First-principles data

Zr2HfN3 (space group C2/m), C2/m ordering
functional: SevenNet-l3i5 (machine-learned potential)
aggregate shear-wave velocity VS: 3.663 km/s
elastic-constant Debye temperature TD: 529.9 K

BiSbNi2O6 (space group R3)
functional: DFT-r2SCAN
largest local spin magnetic moment μ_spin: 1.640 μB

ScSbSe2Te, 2D sheet, ε_biax = +0.5% in plane
functional: DFT-HSE06
remark: doubtful
electron affinity (EA): 3.9 eV

AuO4I (space group I-42m)
functional: PBE+D3(BJ)
remark: doubtful
nearest-neighbor distance averaged over all atoms: 1.914 Å
unit cell dimension a: 5.168 Å
lattice parameter c: 7.208 Å
mean Au-site bond distance (CN = 4): 2.289 Å